First-principles data

[ωB97X-D3(BJ)] gaseous CpH⁺, doublet, cation of: cyclopentadiene: shortest distance between bonded carbon and hydrogen atoms = 1.083 Å, maximum C–H bond length = 1.098 Å, shortest C–C bond length = 1.394 Å, maximum carbon-carbon bond distance = 1.489 Å
[PBEsol] InPd3 (space group Pm-3m) (remark: not checked against measurements): combined area of the spin-up and spin-down Fermi surfaces = 32.1 Å⁻², Fermi velocity averaged over the Fermi surface = 5.44 ×10⁵ m/s, DOS at E_F = 0.829 states/(eV atom)
[r2SCAN on r2SCAN+rVV10 geometries] O(2×2)/Ru(0001) surface with hcp-site O at 1/4 ML coverage, surface Ru atom (bonded to O and 9 Ru, and to C of the adsorbate; 1.1 Å below the adsorbate-free surface's top heavy atom; one of 2 alike) beside intact adsorbed 3-hexyne, coverage = 0.99/nm2: ground-state q_Bader(Ru) = 0.33 e, Bader charge of Ru with the core hole (hole charge included) = -0.01 e
[LDA] ZrO2 in the antipolar Pbca structure with a cation-site Si doping level of 6.25%, epitaxially strained to the (001) plane of the polar phase at -3% biaxial strain, in its own lowest-energy orientation, single Zr30Si2O64 SQS (remark: not checked against measurements): shortest axis of the pseudocubic unit cell = 4.854 Å, intermediate pseudocubic lattice constant = 5.080 Å, max(a_pc, b_pc, c_pc) = 5.201 Å
[transition-state theory on r2SCAN+rVV10] amorphous SiO2 with a methylated surface, used as a model of SiOCH, having 2.8 Si-CH3 and 1.4 OH per square nanometer, reaction O-H* + Ru(C6H6)(chd) → O-Ru(C6H6)(chd·H)* (Ru(C6H6)(chd) = (benzene)(1,3-cyclohexadiene)ruthenium) at a full inhibitor layer of acetic acid (bound by AcOH + OH* → C2H3O2* + H2O; 0.7 per nm²), cell footprint 1.45 nm², gas pressure set to 10 Pa (remark: not checked against measurements; a spectator ligand has slipped on or left its metal; from a constrained structure, not a true saddle; one patch of a glass that a learned potential made; the slab may have a lower form; with estimated vibrations): Arrhenius activation energy for reaction from the adsorbed state (250 °C) = 2.14 eV, log10 of the frequency factor for reaction of the adsorbed molecule in s⁻¹ at 250 °C = 11.5, log10 k_fwd (k_fwd in s⁻¹, adsorbed reactant) at 250 °C = -9.1, log10(k_rev/s⁻¹) at 250 °C = 5.0, log10 of forward reaction events per site per second at 250 °C, disregarding the reverse reaction = -18.1
[scalar-relativistic r2SCAN] isolated system of one neutral copper atom and one neutral strontium atom, lowest-energy electronic state found: energy spacing of the two most stable electronic configurations identified at an interatomic distance of 1.5 Å = 0.15 eV, energy spacing of the two most stable electronic configurations identified at an interatomic distance of 1.6 Å = 0.02 eV, energy spacing of the two most stable electronic configurations identified at an interatomic distance of 1.8 Å = 0.28 eV, energy spacing of the two most stable electronic configurations identified at an interatomic distance of 2 Å = 0.58 eV, energy spacing of the two most stable electronic configurations identified at an interatomic distance of 2.2 Å = 0.87 eV
[HSE06 on r2SCAN geometries] gallium zinc oxide (amorphous, 1 Ga per 2 Zn), Zn atom (neighbours O at 1.91, 1.94, 1.96 and 2.00 Å; H at 1.98 Å; nearest metal Zn at 2.91 Å; 1.98 Å from the defect) at interstitial H (charge 0; as H on metal; nearest metals Zn at 1.8 Å, Zn at 1.8 Å, Zn at 2.0 Å, Zn at 2.6 Å and Ga at 2.8 Å) (remark: a learned potential made the glass; the structure isn't a minimum in HSE06; this form is never the stable one in HSE06): N_s↑ − N_s↓ in the atom's PAW sphere = -0.008 electrons, p-orbital spin population in the atom's PAW sphere = -0.006 electrons, d-orbital spin population in the atom's PAW sphere = 0.044 electrons
[r2SCAN + Boltzmann transport with a constant mean free path] HgPd5As (space group P4/mmm), r2SCAN-relaxed structure (remark: not checked against measurements): transverse orbital magnetoresistance ratio averaged over three axes for field times mean free path of 100 T nm = 1.8 %, transverse orbital magnetoresistance ratio averaged over three axes for field times mean free path of 1000 T nm = 44 %, orbital Δρ_∥/ρ_0 averaged over three axes at Bℓ = 100 T·nm = 0.80 %, orbital Δρ_∥/ρ_0 averaged over three axes at Bℓ = 1000 T·nm = 18 %
[r2SCAN+rVV10] Zr on W's site beside a vacancy of Se in free-standing monolayer 2H-WSe2 (remark: a lower bound, as the guest's own compounds aren't counted; not checked against measurements): uncharged-defect formation energy (W-rich, μ_Zr from bulk hcp Zr) = 0.70 eV, uncharged-defect formation energy (Se-rich, μ_Zr from bulk hcp Zr) = -0.11 eV
[r²SCAN] GaAs (space group F-43m), periodically ordered alloy containing 1 Al_Ga per 8 Ga lattice sites, F-43m Ga7AlAs8 cell, zero net charge, [111] tensile loading, transverse and shear stresses relaxed: ΔV/V_0 at 1% tensile strain = 0.6 %, ΔV/V_0 at 2.5% tensile strain = 1.7 %, ΔV/V_0 at 5% tensile strain = 3.4 %, ΔV/V_0 at 7.5% tensile strain = 5.3 %, ΔV/V_0 at 10% tensile strain = 7.3 %, ΔV/V_0 at 12.5% tensile strain = 9.5 %
[r2SCAN+rVV10] clean W(110) surface, (cyclopentadienyl)tris(dimethylamido)hafnium adsorbed on a full inhibitor layer of trimethoxy(propyl)silane (bound by Si(nPr)(OMe)3 → SiC5H13O2* + CH2O* + ½ H2; 2.0 per nm²), less one molecule per cell,, supercell area of 1.48 nm² (remark: the reference layer relaxed to a lower form): shortest C–W distance between the molecule and the surface (C in the molecule, W in the surface) = 2.27 Å, vertical position of the precursor's Hf atom relative to the topmost non-hydrogen atom of the unperturbed layer, positive above = -0.6 Å, adsorbate net charge from Bader analysis = -1.03 e
[r2SCAN+rVV10] H-covered Si(001)-2×1, with one Ge atom just under the site, reaction Si2H6(g) + H* → SiH3* + SiH4(g) (exchange with a surface group; the molecule's Si atom gives one of its own H atoms to the leaving group, and takes the surface's) at a surface Si atom, 2.36 nm² cell (remark: not checked against measurements): adsorption energy before reaction (negative if bound) = -0.34 eV, energy of the separated products relative to the separated reactants = -0.29 eV, reaction energy from separated reactants to adsorbed products, before desorption = -0.43 eV, desorption energy of the gaseous product = 0.14 eV
[CCSD(T)//ωB97X-D3(BJ)] ion-pair production in the gas phase (e + ZnBrI → ZnI⁺ + Br⁻ + e) (remark: not checked against measurements): thermochemical onset at 0 K = 8.85 eV
[ωB97M-V/SMD//B3LYP-D4 with no outer waters] aqueous [ZrCl6]²⁻, octahedral, singlet: Zr–Cl Wiberg bond index = 0.71
[r2SCAN+rVV10] organosilicate glass (SiCOH) with one methyl group to each Si (modelled as Si22C22O33H66), one HCl molecule, at one cell's lowest site, centred 2.7 Å from the nearest atom of the undisturbed glass, closest contact H to O 1.80 Å (remark: not checked against measurements; the glass is a bond-switching model): incorporation energy E_inc (free-gas reference, negative means bound) = -0.49 eV, ZPE correction to the solution energy = 0.05 eV
[PBEsol] C49 TiSi2 (space group Cmcm) (remark: not checked against measurements): ħ²ω_p² (Drude, E ∥ a) = 14.2 eV², b-axis Drude plasma energy squared = 5.50 eV², (ħω_p,c)² = 14.9 eV²
[r²SCAN] Ir_Zr substitutional defect in amorphous Zr41Si11N48, arithmetic mean over sites (remark: a learned potential made the glass): net atomic charge of Ir from Bader analysis = 0.12 e, QTAIM atomic volume of Ir = 20.1 Å3, local magnetic moment of Ir = 0.0 μ_B, d_NN of Ir = 2.08 Å
[RPBE//rev-vdW-DF2] RhCl3* + BH2* → RhCl2* + BH2Cl* on Rh(111): activation barrier from reactants adsorbed at infinite separation = 0.57 eV
[PBEsol] fcc Ir (space group Fm-3m), Nb on Ir's site (remark: this method missed its lab check): elastic dipole P, with P_ij = P δ_ij (positive for expansion of the host) = 6.2 eV
[transition-state theory on PBE0-D3(BJ)] gas-phase reaction Ge(NEt2)4 + HF → GeF(NEt2)3 + HNEt2 (remark: not checked against measurements; the reactants first form a complex; the barrier from the reactants' complex may be much higher): lg(k′/s⁻¹) at 200 °C and 100 Pa coreactant partial pressure, pseudo-first-order = 1.2, lg(k′/s⁻¹) at 300 °C and 100 Pa coreactant partial pressure, pseudo-first-order = 1.3, lg(k′/s⁻¹) at 400 °C and 100 Pa coreactant partial pressure, pseudo-first-order = 1.4
[r2SCAN ΔSCF on r2SCAN+rVV10 geometries] a-InGaZnO4 (6.9 OH/nm²), In atom (bonded to 3 C, and to O of the surface) of intact adsorbed InEt3, coverage = 0.86/nm2 (remark: its lab check passed, but had no case like this; one small patch, and a learned potential made the glass; the surface is metastable, as it has a lower form): In 3d5/2 relative binding energy (substrate line set to zero) = -0.61 eV, initial-state term of ΔE_B(In 3d5/2) relative to the substrate line = -0.80 eV, final-state (screening) contribution to the In 3d5/2 binding energy shift from the substrate line = 0.19 eV
[r²SCAN] ZrO2:Ba (Pca2₁, 3.12% cation-site substitution, 1.56% of O sites vacant for charge balance), epitaxially strained to the (111) plane of the polar phase at -3% biaxial strain, in its own lowest-energy orientation, single Zr31BaO63 SQS (remark: not checked against measurements): computed VBM–CBM gap (counting any defect levels) = 4.19 eV
[binary-encounter-Bethe (BEB) theory on Hartree-Fock orbitals with an ωB97M-V threshold] gaseous IrCp(CO)(PMe3), name: carbonyl(cyclopentadienyl)(trimethylphosphine)iridium (remark: not checked against measurements; Hartree-Fock's electronic state may differ from DFT's): Maxwellian electron-impact ionization rate coefficient at T_e = 2 eV = 1.8e-15 m³/s, Maxwellian electron-impact ionization rate coefficient at T_e = 3 eV = 9.6e-15 m³/s, Maxwellian electron-impact ionization rate coefficient at T_e = 5 eV = 4.9e-14 m³/s, Maxwellian electron-impact ionization rate coefficient at T_e = 10 eV = 2.3e-13 m³/s
[RPBE//r2SCAN+rVV10] 2×1-reconstructed Si(100) with each dimer atom terminated by one H, reaction Si-H* + Si2Cl6 → Si-Si(SiCl3)Cl2* + HCl (ligand exchange on a hydrogen-ended surface; SiCl3 = trichlorosilyl), surface supercell of 1.18 nm² (remark: not checked against measurements): adsorption energy before reaction (negative if bound) = 0.56 eV, energy of the separated products relative to the separated reactants = 1.09 eV, overall reaction energy at the best site found, separated reactants to separated products = 0.99 eV, reaction energy from separated reactants to adsorbed products, before desorption = 1.70 eV, desorption energy of the gaseous product = -0.61 eV